First-principles data

clean GaAs(110), Si atom (in SiH3; bonded to 3 H, and to As of the surface) of the adsorbed product of the step SiH3(NiPr2) → SiH3* + NiPr2*, coverage 0.74 per nm²; HSE06 ΔSCF on r²SCAN+rVV10 geometries (remark: its lab check passed, but had no case like this; the product may have lower forms); Si 2p3/2 core-level binding energy (CLBE, from the surface's pre-adsorption vacuum level, aligned to one measured peak): 105.46 eV
Al-doped tetragonal (P42/nmc) ZrO<sub>2</sub> with Al on 12.5% of cation sites and compensating vacancies on 3.12% of O sites, clamped to the polar phase's (001) plane at 0% biaxial strain, in its own lowest orientation, one quasi-random Zr28Al4O62 cell; r²SCAN+rVV10 (remark: the tetragonal cell is distorted, and is tetragonal only on average); V/N<sub>cation</sub>: 33.34 Å^3; mean of the two in-plane normal stresses (positive in tension): 1.9 GPa
bixbyite In<sub>2</sub>O<sub>3</sub>, technetium incorporated on the indium sublattice, on the In site with 6 O neighbours at a mean 2.18 Å, net spin 2 μB at charge +2 and 3 μB at charge +1, in a metastable form at charge +2; HSE06 (remark: the host also self-traps holes; such barriers missed their lab check, and real ones can be far lower); non-radiative hole-capture barrier by Marcus theory, starting from charge state +1: 0.00 eV
aqueous cleavage of the Si-O bond of SiF-O at a bridgehead of the cage Si(OSiH2O)3SiH (a cluster model of SiO2) by H3PO4, 3 further explicit waters, etchant at 1 mol/L, associative path; LC-ωPBE-D3(BJ)/SMD//B3LYP-D4 (remark: this method missed its lab check); overall free-energy barrier ΔG‡ (25 °C, largest climb from the reactants or any earlier minimum): 58.7 kJ mol⁻¹; log10(k<sub>Eyring</sub>/s⁻¹) per bond at 25 °C with 1 mol/L etchant: 2.5
the reactant complex of the gas-phase oxidative addition Cu(acac) + NH3 → CuH(acac)(NH2), singlet; acac: acetylacetonate; PBE0-D3(BJ)//ωB97X-D3(BJ) (remark: not checked against measurements); H<sub>rel</sub> (298 K, separated reactants as zero): -111.1 kJ mol⁻¹
antipolar orthorhombic (Pbca) HfO2 with La on 6.25% of the cation sites and compensating vacancies on 1.56% of the O sites, with the dopants filling adjacent cation planes in turn, normal to the polar phase's b axis, stress-free, Hf30La2O63 cell; HSE06 on r²SCAN+rVV10 geometries (remark: not checked against measurements); ΔE vs. Pca2_1: -12.1 meV per formula unit
wurtzite ZnO (space group P63mc), Ag on Zn's site next to a vacancy of O, in its lowest form at each charge; HSEsol (remark: not checked against measurements); min eig(P<sub>ij</sub>), elastic dipole tensor, q = +2, E<sub>F</sub> − E<sub>VBM</sub> = 0 (positive for expansion): 11.4 eV; intermediate principal value of the elastic dipole tensor (positive = expansive) for charge state +2, Fermi level at the VBM: 16.9 eV; highest elastic dipole principal value for the defect with charge +2, Fermi level at the top of the valence band (expansion positive): 22.0 eV
TaN (space group P-6m2), interstitial Br, Br takes a site of N and pushes that atom out, under 1 bar each of HBr and H2, if no compound forms; PBEsol on rescaled r²SCAN geometries (remark: not checked against measurements; the small cell strains the interstitial, raising its energy); common logarithm of the equilibrium Br-to-host atom ratio in solid solution at 100 °C: -166.5; common logarithm of the equilibrium Br-to-host atom ratio in solid solution at 400 °C: -94.7; common logarithm of the equilibrium Br-to-host atom ratio in solid solution at 800 °C: -61.4
trigonal Ni<sub>2</sub>Al<sub>3</sub> (space group #164), isolated [0001] wire in vacuum, 1.06 nm in diameter,, 32 atoms per repeat, as Al19Ni13, 300 K, current along the wire; PBEsol on rescaled r²SCAN geometries (remark: not checked against measurements); ballistic quantum conductance at ΔE<sub>F</sub> = -0.2 eV: 7.96 G₀; ballistic quantum conductance at ΔE<sub>F</sub> = -0.1 eV: 7.20 G₀; ballistic quantum conductance at ΔE<sub>F</sub> = +0.1 eV: 7.79 G₀; ballistic quantum conductance at ΔE<sub>F</sub> = +0.2 eV: 5.89 G₀
substitutional Sb on the Ta site in amorphous Ta<sub>75</sub>Si<sub>25</sub>, mean over sites; RPBE on r²SCAN geometries (remark: not checked against measurements; a learned potential made the glass; some hops end in hardly any well; only 2 sites gave a value; sites were chosen for an easy hop of the host's atom); activation barrier for a jump into an adjacent vacant Ta site: 0.51 eV; activation energy offset from tantalum self-diffusion by vacancy hopping (migration energy difference minus vacancy binding energy): -0.25 eV
α-cristobalite SiO2(101) with 4.9 single silanols per nm², C atom (in C5H15N2O3Sn; bonded to 3 H and N; one of 4 alike) of the adsorbed product of the step O-SnMe(NMe2)2* + O3 → O-Sn(NMe2)2(OOOMe)* (earlier: SnMe(NMe2)3 binds at O-H and loses NMe2 as HNMe2), coverage 0.61 per nm²; r²SCAN+rVV10 (remark: the product may have lower forms); shortest C–H bond length: 1.09 Å; longest C-H bond distance: 1.10 Å; interatomic distance between bonded C and N atoms: 1.47 Å; height above the topmost non-hydrogen atom of the adsorbate-free surface: 1.9 Å
4H-SiC, platinum incorporated on the silicon sublattice, 4H polytype, charge -1, spin 3/2, on the hexagonal site of Si, about C3v symmetry, nucleus: C with 3 Si at 1.84 Å and 1 Pt at 2.07 Å, 2.07 Å from the atom with the most spin, mean of 3 alike; HSE06; A(¹³C) principal value (smallest in magnitude): 2.36 MHz; principal ¹³C hyperfine coupling constant of intermediate magnitude: 2.60 MHz; largest-magnitude principal component of the carbon-13 HFC tensor: 21.9 MHz; core polarisation term of the ¹³C isotropic HFCC: -9.62 MHz